First-principles data

| compound | symmetry | case | theory | result |
|---|---|---|---|---|
| trigonal FeInTeO6 | P321, no. 150 | - | r2SCAN+rVV10 | ρ 6.33 g/cc; formation energy ΔE_cp relative to the most competing phases -3 meV per atom; atomisation energy per atom 4.59 eV atom⁻¹ |
| wurtzite MgTe | - | hydrogen interstitial defect | the study of a defect (r2SCAN, against HSE06's band edges) | E_form (mid-gap Fermi level, growth conditions favoring the defect) 2.00 eV |
| CsGaS2-mC16 | - | (130) facet | r²SCAN | surface energy 0.19 J m⁻² |
| trigonal Hf6Ta3Sn4C6 | P-3m1, no. 164 | - | r²SCAN | calculated band-gap energy 0.00 eV |